Simulation summary

Formula; Symmetry; System; Method; Remark; Result
TaWMo2S8; Pmm2; +3.6% uniaxial strain along [100], other dimensions held; PBE+D3(BJ); -; "DOS within ~0.4 eV of E_F 0.215 states/eV per atom; E_strain 14.56 meV/atom; uniaxial stress (tension positive) 7.236 GPa"
Zn₂SeTe; P3m1; -; Stillinger-Weber (force field); without LO-TO splitting; highest optical phonon frequency at Γ 314 1/cm
zinc blende magnesium sulphide; -; +1.5% strain along [111], no Poisson relaxation; PBE+D3(BJ); -; calculated minimum direct band gap 3.452 eV
Zn₆Se₅Te; R3; -; HSEsol; -; calculated minimum direct band gap 2.354 eV
VHfN₂; P4/mmm; non-spin-polarized; DFT (PBE); -; DOS within ~0.4 eV of E_F 0.728 states/eV per atom
MoZr₃N₄; Cmmm; -; DFT (PBEsol); -; E_f -1.54 eV per atom
ZrMoS5; I4mm; -; GFN1-xTB (tight binding); -; cell volume per atom 34.1 Å³ per atom
AlGa₂NAs₂; Imm2; -; MACE-MPA-0+D3(BJ) (machine-learned potential); doubtful: it relaxed to a cell whose proportions differ from the given one's by over 8%; lowest Γ-point phonon frequency excluding acoustic modes (imaginary reported as negative) 67.50 1/cm
In₃Au₃N₂Sb₂; P4mm; at 1 GPa; DFT (PBEsol); -; "lattice parameter a 4.292 angstrom; unit-cell parameter c 10.76 angstrom; ρ 10.11 g/cm3; avg. NN distance r_NN 2.375 angstrom; min. Sb–1NN distance 3.028 angstrom; longest Sb bond length in the first coordination shell 3.790 angstrom"
W₃TaO₈; Pmmm; -2.25% biaxial strain parallel to (100); DFT (PBEsol); -; cell volume per atom 10.9 Å³ per atom
Sn₂CoMn; P2/m; -; MACE-MPA-0 (machine-learned potential); -; E_f -0.07 eV per atom
Zr₂SrBaO₆; Amm2; -; DFT (PBEsol); doubtful; hole effective mass (harmonic mean over directions) 1.311 m0